First-principles data

| compound | symmetry | case | method | remark | result | experimental value |
|---|---|---|---|---|---|---|
| cubic Ni2AuAl intermetallic | F-43m | - | r²SCAN | - | volume per atom 13 A^3/atom | - |
| hexagonal Ta4Ti3 intermetallic | P6/mmm | - | r2SCAN-L | - | volume per atom 18 A^3/atom | - |
| trigonal Mo2W2S5Te3 | P3m1 | - | rVV10 | - | volume per atom 21 A^3/atom | - |
| orthorhombic TiOsPb intermetallic | Cmcm | - | r²SCAN | doubtful: it includes the strain energy of another functional's geometry | E_f 0.2 eV per atom | - |
| Sc2TiP3 | P-3m1 | - | MACE-MPA-0 (machine-learned potential) | - | bulk modulus K 106 GPa | - |
| trigonal strontium lead oxide (SrPbO2) | P-3m1 | on the lattice of BaSrO2 | GGA-PBEsol | - | calculated E_gap 1.0 eV | - |
| monoclinic C3F3BrN2S3 | P2_1/m | - | PBEsol0 | - | calculated E_gap 3.1 eV | - |
| trigonal magnesium bismuth oxide (MgBi2O6) | P-31m | - | HSE06 | - | E_f -1.1 eV per atom | - |
| rhombohedral PtAu2AgIn2 intermetallic | R3m | at 1.5 GPa | r²SCAN | - | volume per atom 21 A^3/atom | - |
| orthorhombic Sr4Ag3Sn intermetallic | Pmm2 | - | GGA-PBEsol | - | N(E) within ~0.2 eV of EF 0.687 states/eV per atom | - |
| monoclinic Y2TaNbN4O2 | Pm | - | MACE-MPA-0 (machine-learned potential) | - | volume per atom 13 A^3/atom | - |
| cubic manganese rhodium telluride (MnRhTe) | F-43m | - | SevenNet-l3i5 (machine-learned potential) | - | volume per atom 20 A^3/atom | - |
| orthorhombic barium bismuth arsenide (Ba3BiAs4) | Immm | +2.25% uniaxial strain along [001] | HISS | - | elastic strain energy 2.650 meV per atom; applied uniaxial stress (σ > 0 for tension) 1.134 GPa | - |
| Cu2ZnSnSe4 | I-42m | - | GGA-PBEsol | - | calculated E_gap 0.0 eV | Cu2ZnSnSe4 (tetragonal, I-4): band gap = 1.0 eV |
| β-ZrSi | Cmcm | - | LDA | - | N(E) within ~0.2 eV of EF 0.278 states/eV per atom; average Fermi velocity 4.802 10⁵ m/s | - |
| rhombohedral potassium iron oxide (KFeO3) | R-3 | - | GGA-PBEsol | - | calculated E_gap 0.7 eV | - |